Computed values

Calculations on monoclinic CaMg₃Cd₂Bi₄ [P2/m, monoclinic] with r²SCAN+rVV10 yield a ΔH_f of -0.36 eV atom⁻¹. With r²SCAN+U, we obtain for vanadium(IV) oxide(M1) a maximum on-site magnetic moment of 0.82 μB, a volume magnetization μ_0M of 0.39 T and an energetic preference for ferromagnetism over the lowest-lying alternative ordering of 17.5 meV per magnetic atom. With optB86b-vdW, we obtain for triclinic Ag₃RuS₈ [P1, triclinic] a ΔH_f of -0.02 eV atom⁻¹. Calculations on NiInO3 [P21/c] with r²SCAN+U yield a density ρ of 7.25 g/cm^3 and an E_hull (compound itself excluded from the hull) of 63 meV/atom. With r²SCAN+U, we obtain for orthorhombic Li₂Mn₂(SO₄)₃ [Pbcn, orthorhombic] a density ρ of 2.82 g/cm^3 and an E_hull (compound itself excluded from the hull) of 9 meV/atom. Calculations on MgNi2Bi [P3] with r²SCAN+rVV10 (remark: the magnetic order is undecided) yield a total magnetic moment per atom of 0.20 μB/atom. Calculations on tetragonal YZn₃GaBi₄ [I4mm, tetragonal] with r²SCAN+rVV10 yield a ΔH_f of -0.14 eV atom⁻¹. With r2SCAN meta-GGA, we obtain for cubic zinc aluminum sulfide (ZnAl₂S₄) [Fd3̄m, cubic] a shear elastic modulus of 51 GPa and a Young's modulus of 129 GPa. With r²SCAN+rVV10, we obtain for CrGeV2O6 [R3] a shear elastic modulus of 113 GPa and a Young's modulus of 290 GPa. Calculations on monoclinic NaLaRu₃OsAs₄ [P2, monoclinic] with r2SCAN meta-GGA yield a shear elastic modulus of 38 GPa and a Young's modulus of 98 GPa. Calculations on Mn5AgAs2 [Amm2] with r²SCAN+rVV10 yield a maximum on-site magnetic moment of 4.04 μB, a volume magnetization μ_0M of 0.00 T, a magnitude of the spin polarization at the Fermi level of 0.00 % and an energetic preference for ferromagnetism over the lowest-lying alternative ordering of -155 meV per magnetic atom. Calculations on orthorhombic RuTa₂O₇ [Pnna, orthorhombic] with r²SCAN+rVV10 yield a maximum on-site magnetic moment of 1.06 μB, a volume magnetization μ_0M of 0.00 T and an energetic preference for ferromagnetism over the lowest-lying alternative ordering of -19 meV per magnetic atom. With r²SCAN+rVV10, we obtain for the (100) surface of pyrite-type osmium diselenide a surface energy σ of 1.52 J/m². Calculations on triclinic Lu₂ZrO₅ [P1̄, triclinic] (ISPIN = 1) with r2SCAN meta-GGA yield a density ρ of 8.34 g/cm^3 and a crystal binding energy relative to isolated atoms of 7.38 eV atom⁻¹. With r²SCAN+rVV10, we obtain for tetragonal Ag₂CdAt₄ [I4̄2m, tetragonal] a density ρ of 7.05 g/cm^3. With r2SCAN meta-GGA, we obtain for Nd2PdPb [P21/m] (remark: 4f moments left out; the magnetic order is undecided) a maximum on-site magnetic moment of 0.09 μB, a volume magnetization μ_0M of 0.04 T and a magnitude of the spin polarization at the Fermi level of 7 %. Calculations on hexagonal MnRhSi [P6̄2m, hexagonal] with r2SCAN meta-GGA yield a ΔH_f of -0.72 eV atom⁻¹. Calculations on monoclinic manganese disilicide (MnSi₂) [C2/m, monoclinic] with r2SCAN meta-GGA yield a V/N of 12.5 Å³ per atom. Calculations on orthorhombic Ba₂HgAs₂ [Ibam, orthorhombic] with r²SCAN+rVV10 yield a ΔH_f of -1.04 eV atom⁻¹. With r²SCAN+rVV10, we obtain for trigonal K₂NaLiNb₄O₈ [P3̄m1, trigonal] a V/N of 11.3 Å³ per atom. With r²SCAN+DMFT at 600 K with a fixed double counting, we obtain for Nb4Mn2Be5Si [Amm2] (double counting: fixed, bands: r2scan, kelvin: 600) a share of the density of states projected onto magnetic ions at the poorer gap edge in dynamical mean-field theory (0 if there is no gap or a wide band sets it) of 0.00 %. With GW (G0W0 from r²SCAN), we obtain for suredaite (PbSnS₃) (start: r²SCAN) a calculated bandgap of 1.79 eV. In experiments on it, the band gap is 1.05 eV (orthorhombic). With r2SCAN meta-GGA, we obtain for trigonal YScVN₃ [P3m1, trigonal] a ΔH_f of -1.70 eV atom⁻¹. With r2SCAN meta-GGA, we obtain for the (110) surface of cubic VMo [Pm3̄m, cubic] a WF of 4.67 eV. With r²SCAN+U+rVV10, we obtain for triclinic CrWF₇ [P1̄, triclinic] a density ρ of 5.13 g/cm^3 and an E_hull (compound itself excluded from the hull) of 15 meV/atom. Calculations on rhombohedral PbFe₄V₂O₁₂ [R3m, rhombohedral] with r²SCAN+U yield a total magnetic moment per atom of 0.00 μB/atom. With r2SCAN meta-GGA, we obtain for cubic FeO₃ [Im3̄, cubic] a calculated lowest direct bandgap of 0.55 eV. Calculations on rutile-type palladium difluoride with HSE06 hybrid DFT yield a calculated lowest direct bandgap of 3.20 eV, a density ρ of 5.63 g/cm^3 and an E_hull (compound itself excluded from the hull) of -168 meV/atom. Measurements on it find a density of 5.76 g/cm³ (tetragonal, 298 K). With r2SCAN meta-GGA, we obtain for AgBI4 [Cmcm] a shear elastic modulus of 7 GPa and a Young's modulus of 19 GPa. Calculations on the (001) surface of orthorhombic Ni₄GeAs [Pnma, orthorhombic] (ISPIN = 1) with r2SCAN meta-GGA yield a surface energy σ of 1.31 J/m². With r²SCANh, we obtain for monoclinic NdCu₂O₄ [C2/c, monoclinic] a density ρ of 6.90 g/cm^3. With r²SCAN+U, we obtain for Mg2VO3 [P-3m1] a spin-spiral stabilization energy relative to the most stable collinear configuration of 9.7 meV per magnetic atom, a spin-spiral rotation angle per unit length of 805 ° per nm, a spin-spiral period length 2π/q of 4 angstrom and a departure from collinearity between the closest mutually rotated neighbouring moments in the spiral of 60 deg.